{"compound": "α-cristobalite SiO2(101) surface with a single-silanol density of 4.9 nm⁻²", "system": "reaction O-H* + SiMe3(NC4H8) → O-SiMe3* + pyrrolidine (first ligand exchange), 1.63 nm² supercell", "method": "ωB97M-V//r²SCAN+rVV10", "remark": "not checked against measurements; includes a rearrangement after desorption; the by-product is still bonded", "product desorption energy [eV]": -0.21}
{"compound": "Si(111), with one Cl on each top Si atom", "system": "etch step (*Si)SiCl3 + *Si-Cl → *Si-*Si + SiCl4(g), where the two that stay were already bonded before the step (SiCl4 leaving, with a neighbour's Cl; once the site has reacted with 2 HCl), 1.15 nm² cell", "method": "rev-vdW-DF2//r²SCAN+rVV10", "remark": "r2SCAN+rVV10 missed its lab check on desorption; a better way to the gas may need less; includes the strain of a crowded layer", "E_des of the gaseous product [eV]": 0.56}
{"compound": "a-HfO2 surface, F surface density 6.7 nm⁻²", "system": "etch step *HfF5 + *O + HF(g) + HF(g) → *HfF5-F + *O-H + HF(g) (HF splitting its H-F bond over HfF5 and O, with a second HF as the proton's relay), at a site where one Hf atom starts bonded to F at 1.89, F at 2.06, F at 2.09, F at 2.15, F at 2.16, O at 1.96 Å, 1.19 nm² cell", "method": "ωB97M-V//r²SCAN+rVV10", "remark": "not checked against measurements; a better way to the gas may need less; one patch of a glass that a learned potential made; one site of one small amorphous model; the surface is metastable, as it has a lower form", "E_des of the gaseous product [eV]": 0.85}
{"compound": "hydrogen-covered germanium (001)-2×1 surface with its in-plane lattice parameter changed by −1.5%", "system": "reaction H* + H* → H2(g) (recombinative desorption; both atoms leave one Ge atom) with both atoms from the first of two neighbouring top atoms that aren't dimerised (GeH-H and GeH-H), 2.48 nm² supercell", "method": "RPBE//r²SCAN+rVV10", "remark": "not checked against measurements; includes a rearrangement after desorption", "product desorption energy [eV]": -0.42}